Computed values

Task: estimate the r²SCAN result for a Zn atom (neighbours O at 1.94, 1.96 and 1.97 Å; nearest metal Ga at 2.81 Å; 2.0 Å from the defect) at an O vacancy (charge +1; the missing O was bonded to 1 In, 1 Ga and 1 Zn; nearest metals Ga at 1.5 Å, Zn at 2.0 Å, In at 2.4 Å, Zn at 3.0 Å and In at 3.6 Å) in InGaZnO₄ (amorphous, low density, 5.24 g/cm³) (remark: a learned potential made the glass; this form is never the stable one in HSE06).
Answer: spin-up minus spin-down s-electron count in the atomic PAW sphere 0.027 electrons, n_p↑ − n_p↓ within the atomic PAW sphere 0.033 electrons and atomic d spin population ρ_d within the PAW radius 0.024 electrons